{"formula": "monoclinic Ba₂NpNbO₆ (barium neptunium niobium oxide)", "sg": "#12", "xc": "r2SCAN", "μ_0M_s [T]": 0.30, "P(E_F) [%]": 100}